DFT results

r2SCAN and r2SCAN+rVV10 run on MgGaAlTe3Se [P1] finished: static dielectric constant = 9.3
r2SCAN meta-GGA run on Ag4HgSi2S7 [Cc] finished: static dielectric constant = 12.7
r2SCAN and r2SCAN+rVV10 run on Y2ScIn3Se6 [C2/m] finished: static dielectric constant = 33.7
r2SCAN meta-GGA run on AuIrS2 [P63/mmc] finished: static dielectric constant = 11.1